Relaxed structures from a DFT study of these cases:
- C on O's site with added H near the interface of amorphous SiO2 on amorphous InGaZnO4 (model 2)
- C on O's site near the interface of amorphous SiO2 on amorphous InGaZnO4 (model 2)

They can include metastable forms and reference structures, such as a clean host or a free molecule. Learned potentials proposed many of the starting structures, and made any amorphous part.

A periodic cell (CGa20In20O149Si35Zn20, charge -2), relaxed in HSE06:
245
Lattice="11 0 0 0 11 0 0 0 26.7144" pbc="T T T"
In 0.042 8.979 0.047
In 8.375 5.827 0.096
O 3.467 9.002 0.093
Zn 9.018 1.088 0.151
O 7.338 3.937 0.318
Zn 10.649 3.502 0.566
O 6.74 7.03 0.761
O 9.786 10.472 0.913
O 6.839 9.618 0.965
Ga 2.589 10.51 1.096
Zn 2.713 7.535 1.244
O 9.778 7.695 1.223
Zn 6.115 0.584 1.426
O 9.582 2.336 1.709
Zn 2.244 2.612 1.715
O 4.024 6.236 1.758
O 1.463 9.164 1.798
O 4.253 10.911 1.783
O 0.903 4.136 1.99
O 1.609 0.855 2.102
O 9.008 5.245 2.066
In 8.54 9.139 2.201
Zn 10.753 6.431 2.308
Zn 10.566 0.689 2.379
In 7.842 3.341 2.455
In 5.784 6.697 2.633
O 1.527 6.826 2.935
C 6.491 1.827 2.966
O 3.297 3.3 3.116
In 2.893 5.283 3.272
O 7.552 7.612 3.462
Ga 4.59 10.267 3.481
O 9.056 10.68 3.489
Ga 1.651 8.582 3.63
O 6.749 5.118 3.705
In 0.074 3.581 3.801
Ga 8.514 5.895 3.817
O 3.532 8.751 3.769
Zn 4.864 2.41 3.869
O 6.358 10.067 3.905
Ga 7.459 0.65 4.111
Zn 1.915 0.785 4.169
O 0.18 1.621 4.262
O 9.17 4.029 4.408
O 10.116 6.636 4.366
O 3.794 0.572 4.523
O 4.435 6.285 4.473
O 0.912 9.975 4.622
Zn 10.081 0.085 5.147
O 1.516 4.63 5.134
Zn 6.884 8.642 5.164
Ga 5.734 5.132 5.339
Ga 3.704 7.736 5.5
O 8.527 1.247 5.586
O 4.554 3.666 5.558
O 1.767 7.761 5.575
Ga 2.79 3.594 6.128
In 0.263 6.291 6.077
O 4.981 9.009 6.079
O 6.617 6.723 6.197
O 8.316 9.508 6.155
In 8.956 3.158 6.338
O 2.391 1.796 6.396
In 4.206 0.106 6.541
O 6.037 0.972 6.532
O 7.03 4.215 6.455
Ga 1.077 9.462 6.466
O 10.974 10.957 6.928
O 9.538 5.311 7.097
O 3.914 6.688 7.094
Zn 7.738 0.293 7.192
Zn 6.128 2.7 7.342
Ga 7.726 5.772 7.346
O 2.64 9.879 7.326
Ga 0.853 1.482 7.41
O 10.808 2.983 7.36
Zn 5.516 7.74 7.541
O 10.874 8.319 7.499
Ga 9.063 8.81 7.618
O 2.814 4.084 7.906
O 8.063 2.257 8.13
O 1.037 6.073 8.213
Ga 2.931 5.897 8.382
O 8.218 7.375 8.393
Zn 10.851 4.524 8.527
O 4.284 0.615 8.703
O 8.354 10.098 8.814
Zn 3.261 2.455 8.887
O 1.537 1.466 9.129
O 5.393 3.065 9.091
O 7.147 5.264 9.113
O 5.387 8.691 9.149
Ga 0.634 7.795 9.249
In 3.522 9.684 9.204
O 2.528 7.749 9.62
Ga 8.572 2.704 9.799
Ga 8.674 6.189 9.848
O 4.099 5.73 9.867
Ga 5.613 4.66 9.958
Zn 9.824 10.585 10.005
O 9.469 4.393 10.141
O 0.456 9.552 10.098
O 9.885 1.506 10.302
O 10.302 7.064 10.289
In 7.052 9.006 10.276
In 5.239 1.34 10.436
Ga 0.626 1.994 10.59
O 3.64 2.604 10.889
O 1.011 3.768 10.998
O 7.335 2.191 11.122
O 3.46 10.522 11.118
Ga 3.628 7.078 11.164
O 7.838 7.163 11.204
O 6.1 10.65 11.329
O 8.72 9.756 11.547
Ga 2.728 3.884 11.716
O 5.876 4.763 11.799
In 1.538 10.092 11.773
Zn 10.545 4.704 11.911
O 5.215 7.835 11.956
O 0.892 1.077 12.158
O 2.936 5.666 12.281
In 9.627 7.965 12.252
O 2.64 8.243 12.344
In 7.675 0.452 12.387
Zn 6.892 3.398 12.693
In 6.649 6.444 12.78
In 4.363 9.624 12.788
O 10.704 6.31 12.895
Zn 1.403 7.024 13.201
O 0.251 9.069 13.34
O 6.2 1.811 13.507
O 2.646 3.404 13.503
O 10.329 3.449 13.649
O 8.061 4.724 13.578
O 2.404 10.481 13.843
O 8.927 0.688 13.907
In 0.965 2.124 13.905
O 8.122 7.596 13.856
O 5.521 10.461 14.24
In 3.474 5.104 14.272
O 5.285 6.213 14.463
Si 1.098 9.851 14.511
Si 9.164 4.084 14.6
Si 5.605 0.977 14.765
O 0.137 0.056 15.051
O 2.155 6.488 15.101
O 4.171 1.574 15.248
Si 9.501 10.966 15.188
Si 8.142 8.103 15.383
O 8.96 9.475 15.406
O 8.298 3.023 15.477
O 4.009 8.225 15.636
Si 5.29 7.241 15.742
O 1.638 2.456 15.761
O 9.856 5.001 15.773
O 6.583 8.161 15.848
O 1.41 8.898 15.776
O 6.586 1.131 16.066
Si 3.169 2.439 16.14
Si 2.502 7.757 16.054
O 3.864 4.018 16.178
O 9.166 0.772 16.54
Si 7.965 1.842 16.515
O 8.83 7.205 16.518
O 5.096 6.24 16.999
Si 9.392 5.82 17.088
Si 4.645 4.76 17.446
O 2.536 7.486 17.63
O 3.199 1.988 17.68
O 5.911 3.9 17.86
O 8.245 5.043 17.916
O 7.936 2.404 18.029
O 10.549 6.17 18.163
O 0.788 0.811 18.402
Si 7.387 3.827 18.524
O 3.644 4.858 18.678
Si 2.053 1.798 18.791
Si 2.564 7.937 19.177
O 9.905 9.797 19.228
O 1.438 3.208 19.278
O 2.989 9.477 19.382
Si 10.89 0.071 19.546
Si 10.86 6.566 19.709
O 1.116 7.57 19.759
O 2.928 1.091 19.959
O 3.624 7.083 20.022
O 7.358 3.893 20.125
Si 3.813 5.498 20.164
O 9.965 1.163 20.317
O 9.693 7.452 20.416
O 0.165 5.177 20.499
Si 2.593 10.607 20.488
Si 9.314 9.022 20.576
O 0.998 10.523 20.604
Si 1.294 4.018 20.674
O 5.295 5.349 20.701
O 7.728 9.098 20.932
O 2.687 4.768 21.049
Si 6.474 4.475 21.356
O 7.802 0.58 21.822
Si 9.423 0.623 21.757
O 1.01 2.897 21.791
O 9.859 10.017 21.786
O 3.26 10.419 21.907
O 5.741 3.261 22.113
Si 7.293 10.059 22.206
O 7.341 5.435 22.277
O 5.712 9.877 22.32
O 10.067 1.534 22.907
Si 4.431 10.59 22.989
Si 0.475 2.294 23.189
O 4.864 1.104 23.294
O 8.711 7.492 23.318
O 9.65 5.127 23.39
Si 5.264 2.643 23.515
Si 8.251 5.946 23.518
O 7.945 9.851 23.676
O 1.422 1.263 24.009
O 3.911 3.34 24.111
O 0.416 3.516 24.206
O 1.014 5.995 24.263
O 3.887 9.895 24.318
Si 8.877 8.713 24.382
Si 10.789 4.957 24.499
O 6.469 2.905 24.554
O 3.295 7.331 24.754
O 10.364 9.075 24.806
O 7.564 5.738 24.919
Si 2.139 6.365 25.368
Si 4.024 8.666 25.355
O 5.612 8.423 25.481
Si 1.251 1.278 25.647
Si 3.521 3.509 25.675
O 8.148 8.325 25.789
O 2.855 4.964 25.883
O 10.233 4.968 26.029
O 10.816 1.819 26.129
O 2.406 2.399 26.237
Si 6.47 2.879 26.191
O 1.603 10.827 26.233
O 7.067 1.401 26.547
O 4.855 3.143 26.54
O 1.379 7.12 26.569
Si 6.751 8.412 26.603

A periodic cell (CGa20In20O149Si35Zn20, charge -2), relaxed in HSE06:
245
Lattice="11 0 0 0 11 0 0 0 26.7144" pbc="T T T"
In 0.003 8.926 0.038
In 8.388 5.809 0.114
Zn 9.107 1.125 0.166
O 3.513 8.997 0.151
O 7.337 3.923 0.313
Zn 10.834 3.514 0.629
O 6.737 7.031 0.769
O 9.791 10.459 0.92
O 6.831 9.617 0.988
Ga 2.523 10.436 1.058
O 9.782 7.634 1.234
Zn 2.708 7.51 1.283
Zn 6.239 0.556 1.42
O 4.181 0.139 1.717
O 4.017 6.169 1.707
Zn 3.195 1.976 1.767
O 9.675 2.375 1.755
O 1.399 9.141 1.773
O 1.653 0.823 2.105
O 0.796 4.477 2.094
O 8.911 5.233 2.08
In 8.565 9.1 2.217
Zn 10.828 6.33 2.271
Zn 10.621 0.675 2.371
In 7.869 3.351 2.453
In 5.756 6.651 2.625
C 6.503 1.836 2.954
O 1.579 6.887 2.971
O 3.364 3.246 3.104
In 2.798 5.197 3.141
Ga 4.583 10.341 3.434
O 7.526 7.615 3.463
O 9.059 10.664 3.488
Ga 1.65 8.621 3.622
O 6.729 5.119 3.737
O 3.542 8.818 3.673
In 0.048 3.548 3.754
Ga 8.506 5.906 3.818
O 6.337 10.093 3.867
Zn 4.974 2.462 4.017
Ga 7.478 0.648 4.095
Zn 1.911 0.813 4.206
O 0.168 1.608 4.252
O 10.114 6.647 4.348
O 9.161 4.032 4.413
O 4.396 6.278 4.427
O 3.807 0.613 4.511
O 0.919 9.998 4.628
Zn 10.075 0.091 5.146
O 1.514 4.611 5.11
Zn 6.853 8.654 5.134
Ga 5.703 5.176 5.352
Ga 3.693 7.716 5.45
O 8.519 1.256 5.578
O 4.554 3.675 5.596
O 1.778 7.79 5.578
In 0.273 6.283 6.034
O 4.946 9.007 6.038
Ga 2.768 3.601 6.122
O 8.274 9.518 6.148
O 6.6 6.746 6.199
In 8.942 3.176 6.334
O 2.367 1.796 6.369
In 4.199 0.102 6.534
O 6.017 0.997 6.509
O 7.014 4.236 6.46
Ga 1.073 9.47 6.469
O 10.96 10.963 6.927
O 9.529 5.325 7.09
O 3.918 6.664 7.06
Zn 7.72 0.309 7.181
Zn 6.113 2.72 7.343
Ga 7.716 5.789 7.342
O 2.628 9.908 7.333
Ga 0.841 1.489 7.408
O 10.792 2.987 7.363
Zn 5.484 7.758 7.523
O 10.861 8.332 7.489
Ga 9.048 8.821 7.6
O 2.796 4.081 7.903
O 8.047 2.262 8.123
O 1.034 6.084 8.182
Ga 2.927 5.9 8.362
O 8.21 7.39 8.392
Zn 10.842 4.542 8.509
O 4.287 0.625 8.697
O 8.345 10.111 8.801
Zn 3.259 2.461 8.89
O 1.535 1.469 9.122
O 5.384 3.076 9.094
O 7.142 5.276 9.11
O 5.377 8.71 9.129
Ga 0.626 7.8 9.231
In 3.51 9.699 9.206
O 2.522 7.753 9.602
Ga 8.569 2.707 9.789
Ga 8.671 6.194 9.841
O 4.092 5.737 9.853
Ga 5.609 4.673 9.954
Zn 9.82 10.587 9.989
O 9.463 4.396 10.133
O 0.451 9.554 10.09
O 9.882 1.509 10.289
O 10.302 7.061 10.279
In 7.048 9.008 10.256
In 5.24 1.348 10.433
Ga 0.622 1.996 10.584
O 3.633 2.602 10.89
O 1.006 3.768 10.998
O 7.332 2.193 11.115
O 3.449 10.53 11.117
Ga 3.616 7.079 11.153
O 7.833 7.167 11.198
O 6.095 10.649 11.319
O 8.717 9.758 11.533
Ga 2.722 3.884 11.715
O 5.87 4.767 11.795
In 1.526 10.092 11.771
Zn 10.538 4.706 11.902
O 5.204 7.835 11.944
O 0.883 1.079 12.153
In 9.619 7.967 12.244
O 2.932 5.667 12.276
O 2.63 8.243 12.332
In 7.671 0.45 12.376
Zn 6.886 3.4 12.687
In 6.64 6.449 12.773
In 4.357 9.625 12.779
O 10.695 6.311 12.888
Zn 1.395 7.024 13.196
O 0.245 9.065 13.341
O 6.194 1.81 13.499
O 2.638 3.406 13.503
O 10.321 3.449 13.643
O 8.053 4.726 13.575
O 2.397 10.476 13.84
O 8.918 0.683 13.901
In 0.956 2.125 13.9
O 8.112 7.599 13.851
O 5.512 10.461 14.234
In 3.466 5.105 14.271
O 5.276 6.214 14.461
Si 1.092 9.848 14.51
Si 9.157 4.084 14.595
Si 5.599 0.977 14.758
O 0.129 0.054 15.046
O 2.147 6.491 15.099
O 4.166 1.576 15.243
Si 9.493 10.963 15.182
Si 8.134 8.101 15.38
O 8.951 9.474 15.405
O 8.291 3.022 15.472
O 4.002 8.224 15.644
Si 5.282 7.238 15.745
O 1.629 2.449 15.758
O 9.852 4.998 15.769
O 1.404 8.899 15.779
O 6.577 8.155 15.85
O 6.58 1.13 16.059
Si 3.16 2.433 16.138
Si 2.494 7.756 16.058
O 3.85 4.014 16.182
O 9.16 0.771 16.534
Si 7.959 1.84 16.509
O 8.827 7.202 16.512
O 5.083 6.235 17
Si 9.388 5.818 17.083
Si 4.639 4.753 17.446
O 2.525 7.48 17.635
O 3.189 1.972 17.676
O 5.91 3.895 17.848
O 8.241 5.042 17.913
O 7.933 2.401 18.024
O 10.543 6.169 18.161
O 0.781 0.795 18.407
Si 7.383 3.825 18.517
O 3.651 4.838 18.691
Si 2.047 1.781 18.792
Si 2.56 7.92 19.186
O 9.897 9.783 19.233
O 1.433 3.192 19.277
O 2.982 9.459 19.399
Si 10.882 0.058 19.552
Si 10.851 6.553 19.711
O 1.114 7.548 19.771
O 2.924 1.074 19.959
O 3.625 7.065 20.023
O 7.349 3.893 20.119
Si 3.807 5.479 20.177
O 9.952 1.15 20.32
O 9.685 7.44 20.419
O 0.147 5.157 20.494
Si 2.585 10.594 20.499
Si 9.302 9.009 20.58
O 0.989 10.514 20.614
Si 1.278 4.001 20.673
O 5.279 5.323 20.744
O 7.716 9.084 20.937
O 2.668 4.756 21.052
Si 6.473 4.447 21.367
O 7.784 0.565 21.819
Si 9.405 0.611 21.759
O 0.992 2.878 21.787
O 9.845 10.005 21.789
O 3.251 10.412 21.921
O 5.763 3.208 22.11
Si 7.28 10.044 22.211
O 7.345 5.39 22.3
O 5.699 9.853 22.34
O 10.046 1.524 22.91
Si 4.417 10.564 23.011
Si 0.46 2.276 23.188
O 4.855 1.075 23.332
O 8.668 7.486 23.316
O 9.665 5.142 23.417
Si 5.282 2.612 23.52
Si 8.249 5.931 23.535
O 7.94 9.85 23.68
O 1.403 1.237 23.998
O 3.95 3.346 24.116
O 0.41 3.497 24.205
O 1.042 5.964 24.286
O 3.86 9.859 24.334
Si 8.861 8.701 24.381
Si 10.802 4.941 24.524
O 6.487 2.87 24.559
O 3.323 7.293 24.821
O 10.36 9.032 24.791
O 7.571 5.732 24.941
Si 2.157 6.318 25.405
Si 4.031 8.649 25.389
O 5.623 8.439 25.49
Si 1.282 1.246 25.643
Si 3.54 3.457 25.679
O 8.152 8.341 25.806
O 2.849 4.898 25.908
O 10.259 4.941 26.056
O 10.883 1.841 26.171
O 2.498 2.283 26.206
Si 6.502 2.847 26.193
O 1.574 10.765 26.192
O 7.146 1.387 26.547
O 4.872 3.067 26.562
O 1.393 7.085 26.594
Si 6.754 8.411 26.619

A periodic cell (CGa20HIn20O149Si35Zn20, charge -1), relaxed in r2SCAN:
246
Lattice="11 0 0 0 11 0 0 0 26.7144" pbc="T T T"
In 0.05 9.022 0.036
In 8.443 5.921 0.119
O 3.489 8.989 0.119
Zn 9.085 1.154 0.174
O 7.377 4.013 0.357
Zn 10.756 3.571 0.577
O 6.727 7.066 0.768
O 6.829 9.665 0.926
O 9.794 10.528 0.937
Ga 2.622 10.491 1.105
Zn 2.678 7.519 1.232
O 9.743 7.731 1.198
Zn 6.169 0.584 1.402
Zn 2.297 2.514 1.641
O 3.978 6.202 1.727
O 9.737 2.46 1.846
O 1.453 9.175 1.8
O 4.287 10.954 1.756
H 4.438 3.596 1.897
O 1.123 4.073 2.036
O 9.082 5.293 2.108
O 1.662 0.834 2.172
In 8.5 9.172 2.2
Zn 10.614 0.652 2.422
Zn 10.683 6.571 2.404
In 7.853 3.393 2.463
O 3.769 3.388 2.571
In 5.732 6.729 2.62
C 6.549 1.814 2.934
O 1.486 6.846 2.923
In 2.816 5.247 3.24
Ga 4.616 10.276 3.446
O 7.53 7.623 3.453
O 9.093 10.669 3.507
Ga 1.661 8.591 3.63
In 10.942 3.498 3.66
O 6.724 5.112 3.656
O 3.549 8.766 3.743
Ga 8.477 5.926 3.855
O 6.388 10.072 3.874
Zn 5.01 2.293 4.015
Ga 7.508 0.653 4.105
Zn 1.916 0.769 4.279
O 0.169 1.585 4.297
O 9.129 4.073 4.436
O 4.407 6.28 4.43
O 10.064 6.716 4.421
O 3.841 0.607 4.494
O 0.93 9.975 4.64
O 1.547 4.551 4.984
Zn 10.074 0.039 5.188
Zn 6.891 8.641 5.151
O 4.427 3.657 5.324
Ga 5.688 5.111 5.296
Ga 3.711 7.723 5.488
O 8.549 1.252 5.593
O 1.78 7.73 5.557
Ga 2.735 3.548 6.096
In 0.238 6.273 6.09
O 6.63 6.713 6.134
O 5.003 8.997 6.054
O 8.331 9.514 6.127
O 2.361 1.734 6.332
In 8.974 3.167 6.359
O 6.932 4.186 6.439
In 4.235 0.071 6.536
O 6.054 0.997 6.461
Ga 1.073 9.425 6.474
O 10.96 10.914 6.962
O 9.503 5.264 7.12
O 3.962 6.64 7.056
Zn 7.743 0.284 7.187
Ga 7.684 5.746 7.327
O 2.652 9.842 7.296
Ga 0.847 1.447 7.414
Zn 6.175 2.65 7.416
O 10.859 2.989 7.351
Zn 5.55 7.719 7.52
O 10.863 8.265 7.471
Ga 9.05 8.794 7.606
O 2.868 4.051 7.851
O 8.076 2.248 8.125
O 1.05 6.022 8.165
Ga 2.953 5.877 8.351
O 8.182 7.362 8.371
Zn 10.874 4.486 8.587
O 4.317 0.588 8.67
O 8.345 10.095 8.791
Zn 3.296 2.439 8.868
O 1.585 1.426 9.105
O 5.387 3.019 9.114
O 7.142 5.224 9.094
O 5.382 8.665 9.121
Ga 0.645 7.77 9.23
In 3.514 9.666 9.194
O 2.54 7.707 9.566
Ga 8.577 2.679 9.811
O 4.099 5.691 9.847
Ga 8.677 6.158 9.821
Ga 5.617 4.626 9.964
Zn 9.834 10.565 9.977
O 9.466 4.37 10.142
O 0.48 9.536 10.053
O 9.921 1.488 10.235
O 10.313 7.026 10.248
In 7.043 8.963 10.282
In 5.192 1.285 10.491
Ga 0.657 1.991 10.554
O 3.593 2.577 10.871
O 1.013 3.794 10.901
O 7.341 2.161 11.118
Ga 3.657 7.062 11.137
O 3.491 10.55 11.101
O 7.859 7.126 11.186
O 6.103 10.601 11.354
O 8.744 9.74 11.519
Ga 2.719 3.9 11.68
In 1.55 10.101 11.749
O 5.859 4.731 11.8
Zn 10.558 4.693 11.898
O 5.25 7.823 11.916
O 0.897 1.083 12.127
In 9.649 7.949 12.238
O 2.941 5.675 12.26
O 2.664 8.248 12.294
In 7.685 0.422 12.398
Zn 6.911 3.379 12.684
In 6.676 6.415 12.777
In 4.383 9.61 12.796
O 10.739 6.298 12.879
Zn 1.436 7.022 13.179
O 0.275 9.068 13.319
O 6.188 1.804 13.485
O 2.626 3.4 13.462
O 8.081 4.743 13.517
O 10.345 3.47 13.618
O 8.148 7.6 13.835
O 2.434 10.477 13.819
O 9 0.76 13.853
In 0.958 2.11 13.897
O 5.563 10.451 14.247
In 3.484 5.084 14.258
O 5.3 6.204 14.443
Si 1.123 9.85 14.494
Si 9.175 4.112 14.566
Si 5.613 0.977 14.765
O 0.168 0.069 15.026
Si 9.525 0.014 15.149
O 2.168 6.49 15.087
O 4.168 1.555 15.242
O 8.929 9.54 15.34
O 8.283 3.058 15.427
Si 8.165 8.133 15.358
O 4.027 8.229 15.604
O 9.854 5.033 15.743
Si 5.306 7.237 15.725
O 1.638 2.47 15.752
O 6.608 8.145 15.835
O 1.425 8.903 15.764
Si 2.52 7.76 16.045
O 6.604 1.159 16.056
Si 3.17 2.431 16.137
O 3.875 4.008 16.165
O 9.199 0.829 16.5
Si 7.984 1.887 16.492
O 8.914 7.281 16.492
O 5.097 6.239 16.985
Si 9.398 5.861 17.062
Si 4.641 4.761 17.441
O 2.563 7.509 17.626
O 3.193 1.986 17.679
O 5.899 3.897 17.883
O 8.195 5.118 17.851
O 7.98 2.466 18.001
O 10.545 6.155 18.167
O 0.774 0.812 18.401
Si 7.398 3.877 18.503
O 3.623 4.867 18.663
Si 2.039 1.804 18.789
Si 2.568 7.948 19.182
O 9.887 9.801 19.242
O 1.419 3.217 19.268
O 2.993 9.487 19.415
Si 10.877 0.077 19.552
Si 10.856 6.57 19.71
O 1.108 7.585 19.745
O 2.911 1.11 19.969
O 3.617 7.082 20.031
O 7.408 3.951 20.11
Si 3.81 5.494 20.156
O 9.953 1.17 20.334
O 9.683 7.448 20.425
O 0.167 5.188 20.516
Si 2.58 10.626 20.508
Si 9.301 9.019 20.591
O 0.983 10.531 20.618
Si 1.291 4.019 20.672
O 5.299 5.337 20.685
O 7.712 9.092 20.952
O 2.695 4.752 21.051
Si 6.5 4.497 21.343
O 7.786 0.584 21.843
Si 9.411 0.624 21.774
O 1.005 2.891 21.79
O 9.844 10.014 21.81
O 3.234 10.475 21.944
O 5.797 3.259 22.105
Si 7.266 10.061 22.214
O 7.334 5.465 22.296
O 5.681 9.885 22.33
O 10.059 1.534 22.932
Si 4.419 10.621 23.013
Si 0.476 2.29 23.187
O 4.894 1.125 23.339
O 8.765 7.49 23.337
O 9.647 5.093 23.402
Si 5.312 2.667 23.515
Si 8.265 5.951 23.533
O 7.906 9.84 23.692
O 1.421 1.25 24.015
O 3.96 3.382 24.112
O 0.445 3.508 24.223
O 1.017 6.005 24.24
Si 8.882 8.734 24.381
O 3.867 9.935 24.352
Si 10.806 4.951 24.494
O 6.51 2.951 24.567
O 3.294 7.347 24.756
O 10.36 9.152 24.806
O 7.594 5.753 24.95
Si 2.13 6.383 25.355
Si 4.024 8.682 25.357
O 5.617 8.438 25.45
Si 1.279 1.282 25.649
Si 3.552 3.541 25.667
O 8.162 8.326 25.797
O 2.836 4.973 25.888
O 10.281 4.982 26.045
O 10.868 1.858 26.194
O 2.47 2.381 26.222
Si 6.531 2.951 26.199
O 1.608 10.831 26.261
O 1.355 7.144 26.55
O 7.159 1.482 26.576
O 4.898 3.216 26.563
Si 6.746 8.433 26.582

A periodic cell (CGa20HIn20O149Si35Zn20, charge +1), relaxed in r2SCAN:
246
Lattice="11 0 0 0 11 0 0 0 26.7144" pbc="T T T"
O 6.974 1.277 0.007
In 0.003 8.98 0.035
In 8.354 5.547 0.087
O 3.527 8.989 0.126
Zn 9.016 1.088 0.183
Zn 10.725 3.457 0.567
O 7.258 3.748 0.555
O 6.733 6.757 0.727
Zn 5.879 10.962 0.78
O 6.791 9.312 1.005
Ga 2.557 10.477 1.043
O 9.765 10.52 1.046
Zn 2.666 7.511 1.214
O 9.785 7.782 1.305
O 9.581 2.326 1.738
Zn 2.354 2.575 1.707
O 3.93 6.144 1.677
O 4.242 10.997 1.699
O 1.444 9.163 1.776
O 1.007 4.099 1.949
O 1.715 0.831 2.119
O 9.118 5.223 2.068
H 5.737 1.702 2.191
Zn 10.719 0.73 2.311
Zn 10.722 6.485 2.317
In 8.585 9.164 2.277
In 5.702 6.568 2.549
In 7.865 3.062 2.693
O 1.491 6.851 2.93
C 6.201 1.673 3.181
O 3.266 3.25 3.238
In 2.796 5.246 3.215
O 7.393 7.62 3.425
Ga 4.517 10.398 3.425
O 6.338 0.179 3.497
O 6.728 4.995 3.638
Ga 1.661 8.627 3.591
O 3.602 8.793 3.634
In 0.049 3.659 3.732
O 8.938 10.58 3.746
Ga 8.481 5.809 3.759
O 0.173 1.669 4.106
Zn 4.738 2.443 4.209
Zn 1.954 0.948 4.299
O 9.114 3.942 4.38
O 4.423 6.236 4.408
O 9.995 6.654 4.384
O 3.818 0.569 4.635
O 0.995 10.064 4.588
Ga 7.579 0.142 4.99
Zn 10.289 0.197 5.079
O 1.437 4.709 5.114
Zn 6.898 8.289 5.165
Ga 5.711 5.092 5.32
Ga 3.72 7.733 5.398
O 1.789 7.806 5.483
O 4.507 3.678 5.742
O 5.121 8.997 5.808
O 8.787 1.268 5.855
In 0.193 6.372 6.104
O 8.035 9.532 6.077
O 2.252 1.896 6.247
Ga 2.659 3.695 6.171
O 6.548 6.642 6.197
O 6.304 0.865 6.387
In 9.068 3.271 6.441
O 7.052 4.181 6.373
Ga 1.136 9.489 6.425
In 4.42 10.969 6.572
O 0.049 10.971 6.918
O 3.91 6.768 7.022
O 9.529 5.322 7.085
O 2.757 9.816 7.238
Zn 6.122 2.719 7.282
Ga 7.725 5.753 7.333
Ga 0.876 1.507 7.449
O 10.811 8.359 7.352
O 10.866 3.036 7.518
Zn 5.509 7.75 7.535
Ga 8.996 8.887 7.529
Zn 7.969 0.598 7.625
O 2.701 4.189 7.944
O 8.022 2.441 8.214
O 1.021 6.181 8.183
O 8.168 7.426 8.287
Ga 2.931 6.041 8.372
O 4.376 0.673 8.582
Zn 0.118 4.513 8.756
O 8.424 10.144 8.784
Zn 3.315 2.561 8.856
O 5.356 3.11 8.999
O 5.41 8.881 8.992
O 1.673 1.438 9.107
O 7.18 5.269 9.077
Ga 0.624 7.878 9.2
In 3.475 9.773 9.206
O 2.545 7.786 9.556
O 4.186 5.844 9.776
Ga 8.697 6.241 9.798
Ga 8.607 2.803 9.898
Ga 5.629 4.686 9.922
O 0.527 9.642 9.995
Zn 9.833 10.594 10.082
O 9.937 1.545 10.172
O 9.489 4.472 10.186
O 10.274 7.185 10.215
In 5.232 1.388 10.441
In 6.954 8.969 10.354
Ga 0.679 2.012 10.521
O 3.654 2.688 10.841
O 1.014 3.853 10.785
O 7.331 2.211 11.123
Ga 3.681 7.121 11.131
O 3.475 10.646 11.084
O 7.846 7.159 11.168
O 6.075 10.685 11.307
O 8.69 9.775 11.527
Ga 2.701 3.956 11.654
O 5.873 4.78 11.75
O 5.299 7.931 11.831
In 1.548 10.149 11.753
Zn 10.554 4.705 11.933
O 0.891 1.137 12.106
O 2.973 5.72 12.221
In 9.631 7.987 12.254
O 2.701 8.303 12.284
In 7.601 0.447 12.46
Zn 6.885 3.434 12.693
O 10.773 6.349 12.823
In 6.67 6.445 12.773
In 4.364 9.682 12.79
Zn 1.456 7.08 13.178
O 0.288 9.103 13.29
O 2.538 3.46 13.417
O 6.155 1.873 13.49
O 8.058 4.778 13.525
O 10.316 3.502 13.596
O 8.998 0.766 13.833
O 8.145 7.612 13.823
O 2.43 10.516 13.807
In 0.915 2.131 13.905
O 5.616 10.506 14.184
In 3.446 5.095 14.266
O 5.252 6.257 14.39
Si 1.122 9.882 14.49
Si 9.15 4.134 14.571
Si 5.597 1.021 14.764
O 0.158 0.099 15.003
Si 9.513 0.02 15.139
O 2.155 6.529 15.067
O 4.13 1.548 15.218
O 8.943 9.534 15.314
O 8.275 3.056 15.412
Si 8.153 8.139 15.356
O 4.008 8.266 15.605
O 1.624 2.5 15.739
O 9.835 5.048 15.739
Si 5.28 7.261 15.702
O 6.587 8.166 15.796
O 1.412 8.93 15.752
O 6.581 1.186 16.052
Si 3.15 2.425 16.14
O 3.869 3.996 16.147
Si 2.505 7.787 16.052
O 9.175 0.823 16.488
Si 7.972 1.895 16.491
O 8.873 7.276 16.495
O 5.069 6.238 16.938
Si 9.387 5.867 17.072
Si 4.638 4.76 17.422
O 2.538 7.521 17.627
O 3.171 1.942 17.666
O 5.909 3.911 17.85
O 8.21 5.113 17.887
O 7.979 2.465 17.997
O 10.553 6.173 18.148
O 0.754 0.766 18.405
Si 7.392 3.87 18.51
O 3.62 4.84 18.644
Si 2.023 1.757 18.786
O 1.4 3.175 19.244
Si 2.565 7.915 19.2
O 9.88 9.751 19.25
O 2.976 9.453 19.457
Si 10.855 0.038 19.56
Si 10.849 6.533 19.71
O 1.121 7.519 19.781
O 2.896 1.073 19.972
O 3.641 7.042 20.01
O 7.368 3.896 20.117
Si 3.783 5.449 20.148
O 9.907 1.113 20.34
O 9.679 7.402 20.435
O 0.114 5.127 20.49
Si 2.553 10.598 20.534
Si 1.252 3.976 20.643
Si 9.29 8.968 20.593
O 0.955 10.514 20.642
O 5.243 5.233 20.728
O 7.698 9.027 20.946
O 2.641 4.731 21.026
Si 6.48 4.44 21.362
Si 9.385 0.566 21.786
O 0.981 2.842 21.765
O 9.814 9.954 21.831
O 7.764 0.513 21.899
O 3.183 10.458 21.987
O 5.86 3.212 22.211
Si 7.238 9.981 22.207
O 7.323 5.453 22.264
O 5.646 9.84 22.282
O 10.038 1.489 22.935
Si 4.41 10.569 23.006
Si 0.465 2.231 23.157
O 4.885 1.062 23.381
O 9.611 4.946 23.393
O 8.818 7.365 23.39
Si 8.254 5.843 23.522
Si 5.309 2.596 23.578
O 7.819 9.686 23.704
O 1.397 1.181 23.994
O 3.954 3.324 24.157
O 0.48 3.439 24.217
O 0.947 5.963 24.266
Si 8.858 8.639 24.388
O 3.937 9.856 24.371
Si 10.78 4.854 24.476
O 6.464 2.8 24.712
O 3.239 7.288 24.788
O 10.29 9.181 24.835
O 7.538 5.586 24.921
Si 2.07 6.321 25.375
Si 4.026 8.592 25.359
O 5.604 8.252 25.494
Si 1.209 1.22 25.616
Si 3.468 3.467 25.688
O 8.181 8.165 25.814
O 2.771 4.908 25.904
O 10.236 4.857 26.026
O 10.783 1.762 26.163
O 2.371 2.322 26.235
O 1.535 10.758 26.221
Si 6.37 2.78 26.33
O 4.762 3.076 26.647
O 1.314 7.103 26.575
Si 6.771 8.129 26.574
